First-principles data

At the hybrid DFT (HSE06) level, a strontium dopant on an aluminum site in wurtzite aluminium nitride (space group P6_3mc, no. 186) (charge 0, spin 1/2, about Cs symmetry, nucleus: N with 3 Al at 1.90 to 1.93 Å and 1 Sr at 2.28 Å, with the most spin) shows a nitrogen-14 hyperfine interaction tensor eigenvalue closest to zero of -10.8 MHz, a ¹⁴N HFC principal value Aii (second largest in magnitude) of -10.9 MHz, a largest-magnitude principal value of the ¹⁴N hyperfine tensor of 97.8 MHz and a core-polarization correction to the ¹⁴N Fermi-contact hyperfine coupling of -36.2 MHz.